Boltzmann equation in r2SCAN+U gives Mg₂W₃O₈ [P6₃mc] (temperature: 300, grain: 50) an average lattice thermal conductivity at 300 K from the Boltzmann transport equation with r2SCAN+U of 19.49 W/mK, a smallest principal value of the lattice thermal conductivity tensor at 300 K from the Boltzmann transport equation with r²SCAN+U of 11.53 W/mK, a ratio of maximum to minimum directional lattice thermal conductivity at 300 K from the Boltzmann transport equation with r2SCAN+U of 2.03, a r2SCAN+U BTE mode-averaged phonon linewidth normalized by frequency at 300 K of 0.80 %, a relative contribution of phonon coherences to the lattice thermal conductivity at 300 K (BTE, r2SCAN+U) of 1.51 % and an orientationally averaged lattice contribution to the thermal conductivity for a crystallite size of 50 nm at 300 K (DFT+U, r2SCAN functional) of 6.6 W/mK.
Boltzmann equation in r2SCAN+U gives Tb2Ni2O7 [Fd-3m] (temperature: 300, grain: 50) an average lattice thermal conductivity at 300 K from the Boltzmann transport equation with r2SCAN+U of 8.76 W/mK, a smallest principal value of the lattice thermal conductivity tensor at 300 K from the Boltzmann transport equation with r²SCAN+U of 8.76 W/mK, a ratio of maximum to minimum directional lattice thermal conductivity at 300 K from the Boltzmann transport equation with r2SCAN+U of 1.00, a r2SCAN+U BTE mode-averaged phonon linewidth normalized by frequency at 300 K of 1.60 %, a relative contribution of phonon coherences to the lattice thermal conductivity at 300 K (BTE, r2SCAN+U) of 5.79 % and an orientationally averaged lattice contribution to the thermal conductivity for a crystallite size of 50 nm at 300 K (DFT+U, r2SCAN functional) of 3.8 W/mK.